Calculated properties

La2MgO6Ti (R-3, rhombohedral)
functional: DFT (PBEsol)
frequency of the lowest Γ-point optical mode (negative values denote imaginary frequencies): -50.49 cm⁻¹

BaSrZn (F-43m, cubic)
functional: DFT (PBEsol)
frequency of the lowest Γ-point optical mode (negative values denote imaginary frequencies): 89.87 cm⁻¹
electron-phonon coupling constant λ: 0.799
300 K electron mean free path: 1.939 nm

stannite-type silver zinc tin sulfide, +1.5% biaxial strain in (001), no Poisson relaxation
functional: PET-OMAD-S (machine-learned potential)
frequency of the lowest Γ-point optical mode (negative values denote imaginary frequencies): 51.64 cm⁻¹

BiCl6Li2Na (R3, rhombohedral), constrained to the NaLi2BiBr6 lattice
functional: HSE06 hybrid DFT
frequency of the lowest Γ-point optical mode (negative values denote imaginary frequencies): 50.36 cm⁻¹

H6Na2Pd (Fm-3m, cubic), under uniaxial strain of +2% in the [001] direction
functional: r2SCAN+D3(BJ)
frequency of the lowest Γ-point optical mode (negative values denote imaginary frequencies): 149.6 cm⁻¹
average electronic part of the relative permittivity: 3.369
long-wavelength index of refraction (isotropic average): 1.835
extraordinary minus ordinary refractive index: -0.002

CuNiSi2Zr (I-4m2, tetragonal), under uniaxial strain of +1.2% in the [100] direction
functional: DFT (PBEsol)
frequency of the lowest Γ-point optical mode (negative values denote imaginary frequencies): 160.1 cm⁻¹

Li2Se (Fdd2)
functional: HSE06 hybrid DFT
frequency of the lowest Γ-point optical mode (negative values denote imaginary frequencies): 48.29 cm⁻¹

AlAsBiIn (P-4m2, tetragonal)
functional: r2SCAN meta-GGA
frequency of the lowest Γ-point optical mode (negative values denote imaginary frequencies): 28.68 cm⁻¹
isotropic average of the lattice thermal conductivity tensor at 300 K: 6.481 W/m-K
lattice thermal conductivity perpendicular to the c axis at 300 K: 7.973 W/m-K
average κL at 300 K (isotopically pure): 6.484 W/m-K

CFe2Ga2Y (P4/mmm, tetragonal), +3% biaxial strain in (001), no Poisson relaxation
functional: r2SCAN meta-GGA
frequency of the lowest Γ-point optical mode (negative values denote imaginary frequencies): 123.6 cm⁻¹

O8P2SrTa (C2/m, monoclinic), (001) biaxial strain, ε = -2%
functional: r2SCAN meta-GGA
frequency of the lowest Γ-point optical mode (negative values denote imaginary frequencies): 10.14 cm⁻¹

ZrVW2 (P4/mmm), on the lattice of NbVW2
functional: HSE06 hybrid DFT
frequency of the lowest Γ-point optical mode (negative values denote imaginary frequencies): 79.63 cm⁻¹

In3Sc3Si2Zn (P-62m, hexagonal)
functional: PET-OMAD-S (machine-learned potential)
frequency of the lowest Γ-point optical mode (negative values denote imaginary frequencies): 69.37 cm⁻¹

CdGeSe4Zn (I-4, tetragonal), under uniaxial strain of -2.4% in the [100] direction
functional: r2SCAN meta-GGA
frequency of the lowest Γ-point optical mode (negative values denote imaginary frequencies): 62.96 cm⁻¹
average electronic part of the relative permittivity: 6.955
long-wavelength index of refraction (isotropic average): 2.637

RbScS2 (P-3m1)
functional: r2SCAN meta-GGA
frequency of the lowest Γ-point optical mode (negative values denote imaginary frequencies): 73.86 cm⁻¹
isotropic average of the lattice thermal conductivity tensor at 300 K: 4.908 W/m-K
lattice thermal conductivity perpendicular to the c axis at 300 K: 5.606 W/m-K
lattice thermal conductivity κL along c at 300 K: 3.512 W/m-K
average κL at 300 K (isotopically pure): 4.937 W/m-K

Pb2SSnTe2 (P3m1, trigonal), under 3 GPa pressure
functional: DFT-LDA
frequency of the lowest Γ-point optical mode (negative values denote imaginary frequencies): 46.25 cm⁻¹

niobium disulfide (R3m, rhombohedral), constrained to the NbSe2 lattice
functional: optB88-vdW
frequency of the lowest Γ-point optical mode (negative values denote imaginary frequencies): 175.6 cm⁻¹

Co2HfSi2 (I4/mmm, tetragonal), (110) biaxial strain, ε = -2%
functional: HSE06 hybrid DFT
frequency of the lowest Γ-point optical mode (negative values denote imaginary frequencies): 141.6 cm⁻¹

BiCuK2 (Cmcm, orthorhombic)
functional: r2SCAN meta-GGA
frequency of the lowest Γ-point optical mode (negative values denote imaginary frequencies): -25.43 cm⁻¹

BiCa4NTe (Cmcm, orthorhombic)
functional: PET-OMat-S (machine-learned potential)
frequency of the lowest Γ-point optical mode (negative values denote imaginary frequencies): 61.26 cm⁻¹
isotropic average of the lattice thermal conductivity tensor at 300 K: 2.624 W/m-K
average κL at 300 K (isotopically pure): 2.640 W/m-K

TaTiWMo (P4mm)
functional: HSE06 hybrid DFT
frequency of the lowest Γ-point optical mode (negative values denote imaginary frequencies): 107.1 cm⁻¹

ordered Mg0.5Hg0.5Te (P-4m2, tetragonal), (001) biaxial strain, ε = -0.5%
functional: BLYP
frequency of the lowest Γ-point optical mode (negative values denote imaginary frequencies): 28.28 cm⁻¹

CdHgO2 (P63/mmc)
functional: DFT (PBEsol)
frequency of the lowest Γ-point optical mode (negative values denote imaginary frequencies): 13.82 cm⁻¹

ordered RbAuSe1.5S0.5 (Amm2, orthorhombic)
functional: DFT (PBEsol)
frequency of the lowest Γ-point optical mode (negative values denote imaginary frequencies): 24.41 cm⁻¹

AsCdLi (R-3m, rhombohedral)
functional: rVV10
frequency of the lowest Γ-point optical mode (negative values denote imaginary frequencies): 33.03 cm⁻¹